Computed values

Calculations on a (100)-cut slab of FeCo₂Pt (~7 Å thick, outermost Fe replaced by Ru) with DFT-PBEsol yield a D(E) averaged from about 0.2 eV below to about 0.2 eV above E_F of 1.236 states/eV per atom, a spin polarisation in the vicinity of the Fermi level of -31.22 % and a maximum spin magnetic moment on a single atom of 2.779 μ_B.

Calculations on vanadium on the Mg site in NaCl-type MgSe (1 out of 16) with DFT-HSE06 yield a calculated largest gap near E_F of 2.409 eV, a calculated energy separation between the highest filled and lowest empty states of 2.409 eV, a net magnetic moment of the simulation cell (spin only) of 3 μ_B and a maximum spin magnetic moment on a single atom of 2.654 μ_B. In the lab, undoped MgSe (zincblende, F-43m) shows a band gap of 4.0 eV.

With DFT (LDA), we obtain for In on the Al site in YPt₄Ga₂Al (space group R3̄m, #166) (1 out of 4) a D(E) averaged from about 0.4 eV below to about 0.4 eV above E_F of 0.307 states/eV per atom.

With DFT-r2SCAN, we obtain for Pt on the Ir site in Ta₂NbIr (space group P4₂/mmc, #131) (1 out of 8) a lattice parameter a of 5.163 angstrom, a lattice parameter c of 5.111 angstrom, a doped-site bond distance d_avg, averaged over the 12 nearest neighbours of 2.894 angstrom and a lattice volume change on a per-atom basis of 0.175 %.

Calculations on the (101) surface of ScCr₂Ga₄ (space group I4/mmm, #139) (11.8 Å thick layer) with DFT-r2SCAN (remark: doubtful) yield a vacuum work function of 4.7 eV.

With PET-MAD-S 1.6+D3(BJ) (machine-learned potential), we obtain for an atomically thin sheet of 3R-WS₂ (space group R3m, #160) (thickness of 4 layers) an energy of cleavage of 0.6 J/m2.

With mBEEF, we obtain for K2CdGeSe4 (space group I-42m) (remark: doubtful: it includes the strain energy of another functional's geometry) an E_f of -0.9 eV atom⁻¹.

Calculations on Cs3Rb2AuBi2 (space group R-3m) with BEEF-vdW (remark: doubtful) yield a reciprocal of the direction-averaged inverse hole effective mass of 1.098 m_0.

With DFT-r2SCAN, we obtain for Li on the Ga site in MgPd₂Ga (space group P4/mmm, #123) (1 out of 8) a D(E) averaged from about 0.4 eV below to about 0.4 eV above E_F of 0.369 states/eV per atom.

With DFT-HSE06, we obtain for the (101̄0) surface of Ta₂Mo (space group P3̄m1, #164) (11.9 Å thick layer) a calculated E_gap of 0.0 eV.

With DFT-HSE06, we obtain for ZnCN2 (space group R-3m) a CBM effective mass of 0.62 m_0.

Calculations on the (100) surface of SrRh₂Zn₂ (space group I4/mmm, #139) (10.6 Å thick layer) with DFT-PBEsol yield a surface energy of 1.3 J/m2.

With DFT-HSE06, we obtain for neutral interstitial Ar in Hf₆PdGa₂ (space group P6̄2m, #189) (supercell size: 27 atoms, reference: pure elements) (remark: doubtful: it includes the strain energy of another functional's geometry) a formation enthalpy of 7.0 eV.

Calculations on the (001) surface of LuNbO₄ (space group C2/m, #12) (6.7 Å thick layer) with HISS+SOC yield a valence band maximum below the vacuum level of 9.0 eV.

With DFT-HSE06, we obtain for a neutral Zn-on-La antisite in La2ZnGe (space group Fm-3m) (32-atom cell, from the pure elements) (remark: doubtful: it includes the strain energy of another functional's geometry) a formation enthalpy of 1.0 eV.

Calculations on S on the N site in willemite-II Si₃N₄ (1 out of 16) with mBJ yield a calculated largest gap near E_F of 4.170 eV and a calculated energy separation between the highest filled and lowest empty states of 0.000 eV. Experiment gives undoped Si3N4 (amorphous) a band gap of 5.0 eV (stoichiometric).